Compound; Symmetry; Case; Functional; Remark; Result
amorphous InGaO_x (In/Ga = 1/1); -; mean spectrum of 8 random O atoms, defect-free, melt-quenched sample 7, broadened by 1 eV, energy scale aligned to the experimental peak of ZnO; r2SCAN with half a core hole; "such values missed their lab check; a learned potential made the glass"; "O K-edge absorption onset at a cross section of 0.25 Mb 531.99 eV; O K-edge XAS intensity-weighted average energy (IWAE, 528–548 eV) 538.90 eV; oxygen K-edge absorption peak energy (1st of 2 peaks) 534.2 eV; O K-edge absorption peak energy (2nd of 2 peaks) 538.7 eV"
orthorhombic rhodium silicide; Pnma, #62; Sb diffusing by the vacancy mechanism, Si sublattice, paired with V_Si, lattice parameters b < a < c; optB86b-vdW on r2SCAN geometries; not checked against measurements; solute–vacancy binding energy (positive = attractive) 0.38 eV
amorphous HfO₂ surface with OH at an areal density of 6.7 nm⁻²; -; Si atom (bonded to 3 H and N) of intact adsorbed SiH3(NMe2), at a coverage of 0.84/nm²; r2SCAN ΔSCF on r2SCAN+rVV10 geometries; "not checked against measurements; one small patch, and a learned potential made the glass"; "core-level Si 2p3/2 binding-energy shift (relative to Si bonded to 3 H and N in gaseous SiH3(NMe2)) -0.78 eV; initial-state part of the Si 2p3/2 shift (relative to Si bonded to 3 H and N in gaseous SiH3(NMe2)) 0.47 eV; final-state (screening) part of the Si 2p3/2 shift (relative to Si bonded to 3 H and N in gaseous SiH3(NMe2)) -1.25 eV"
RhAl; Pm-3m; Br migration by the interstitial mechanism; RPBE on rescaled r2SCAN geometries; "not checked against measurements; the small cell strains the interstitial, raising its energy; the small cell strains the saddle, raising its energy"; "Em (3D diffusion, without ZPE) 0.63 eV; ZPE-corrected 3D migration barrier (ZPE from r2SCAN) 0.62 eV"